Computed values

Crystal, Case, Method, Remark, Result
bare Ru(0001), "C atom (bonded to 3 H and C; C-C 1.50 Å; one of 3 alike) of intact adsorbed Si(OEt)4, coverage 0.99 per nm²", r²SCAN ΔSCF on r²SCAN+rVV10 geometries, "its lab check passed, but had no case like this; the hole is probably overscreened in this small cell", "core-level C 1s binding energy (from the Fermi level, calibrated to one measured line) 285.34 eV"
α-cristobalite SiO2(101) with 4.9 single silanols per nm², "C atom (bonded to 3 H and C; one of 6 alike) of intact adsorbed Al(OiPr)3, coverage 0.61 per nm²", r²SCAN ΔSCF on r²SCAN+rVV10 geometries, "its lab check passed, but had no case like this", "core-level C 1s binding energy (from the vacuum level of the adsorbate-free surface, calibrated to one measured line) 289.78 eV"